Formula, Symmetry, System, Functional, Remark, Result, observed
BaMgSnSe4, P4/nbm, at the lattice parameters of BaMgTiSe4, r²SCAN, -, static k value 8.3, -
IrAlF6, R-3, -, HISS, -, effective mass of electrons 2.28 m_0, -
pyrochlore Lu2Ti2O7, Fd-3m, +1% equibiaxial strain in (001), r²SCAN+D3(BJ)-ATM, -, mean atomic volume 11.4 Å³ per atom, -
Heusler MnCo2Si, -, +0.5% equibiaxial strain in (001), GGA-PBEsol, -, computed E_gap 0.00 eV, "unstrained MnCo2Si (full-Heusler, Fm-3m): band gap = 0 eV (metallic, no gap)"
Ge5Si2C, Cmm2, -, rSCAN, -, D(E) averaged from about 0.2 eV below to about 0.2 eV above E_F 0.056 states/eV per atom, -
Sc4PSe3, Pm-3m, +1% equibiaxial strain in (111), GGA-PBEsol, -, mean atomic volume 19.4 Å³ per atom, -
LaPtSn, P-6m2, -3.6% equibiaxial strain in (11-20), HSE06, doubtful, total energy per atom referenced to zero strain 21.36 meV/atom, -
NaLi5H4At2, C222, -, HSE06, -, computed E_gap 3.86 eV, -
InGa6P5As2, R3m, -2.25% strain applied along the [11-20] axis, HSE06, -, cell parameter a 3.944 Å; c-axis lattice parameter 68.22 Å; calculated density 4.611 g/cm³; mean distance to the closest neighbouring atom 2.391 Å; d_min(As–first shell) 2.416 Å; longest As bond length in the first coordination shell 2.527 Å, -
YRhSi, P4/nmm, -, HSE06, without LO-TO splitting, highest Γ-point phonon frequency 348 cm⁻¹, -
CaMnF6, R-3, "uniaxially strained by -4.5% along [0001], zero transverse strain", SevenNet-l3i5 (machine-learned potential), without LO-TO splitting, highest Γ-point phonon frequency 594 cm⁻¹, -
Ga2InAsS3, Cm, -, r²SCAN+rVV10, -, reciprocal of the direction-averaged inverse hole effective mass 0.737 m_0, -
Hf2Ti2CN2, Imm2, -, HSE06, -, D(E) averaged from about 0.2 eV below to about 0.2 eV above E_F 0.410 states/eV per atom, -
SrGa3Al4, P4/mmm, -, vdW-DF-cx, -, mean atomic volume 20.5 Å³ per atom, -
YCuIn, P63/mmc, -, r²SCAN, -, basal-plane ρλ 20.02 10⁻¹⁶ Ω m²; ρ_0 × λ (∥ c) 7.579 10⁻¹⁶ Ω m²; polycrystalline Poisson's ratio ν (Hill average) 0.260; polycrystalline P-wave velocity 4.444 km/s; transverse wave speed c_T in a polycrystalline solid 2.532 km/s; elastic-constant Debye temperature T_D 301.1 K, -
HfRu3B, Pm-3m, -, mBEEF, -, D(E) averaged from about 0.2 eV below to about 0.2 eV above E_F 0.382 states/eV per atom, -
Ba2PdCu, R3m, -, optPBE-vdW, -, D(E) averaged from about 0.2 eV below to about 0.2 eV above E_F 0.877 states/eV per atom; average Fermi velocity 3.298 10⁵ m/s, -
WNi6Zn, P4/mmm, +2% equibiaxial strain in (001), r²SCAN, -, mean atomic volume 11.4 Å³ per atom, -
Hf2FeCu, Fm-3m, -, r²SCAN+rVV10, -, mean atomic volume 16.1 Å³ per atom, -
BeCd4Se3Te2, Imm2, under 1 GPa pressure, PET-OMat-S (machine-learned potential), without LO-TO splitting, highest Γ-point phonon frequency 435 cm⁻¹, -
Ti3VCN3, R3m, -, HSE06, doubtful: it includes the strain energy of another functional's geometry, formation energy from the elements -1.49 eV atom⁻¹, -
Ag2CdSiSe4, I-42m, +1% strain applied along the [001] axis, r²SCAN, -, lowest optical-branch frequency at the BZ center (negative for an imaginary mode) 28.13 cm⁻¹, -
MgHg3ZnTe5, R3m, under 3 GPa pressure, r²SCAN, -, relative volume change -6.116 %, -
TiNbMoCo, F-43m, -, r²SCAN, -, mean atomic volume 15.0 Å³ per atom, -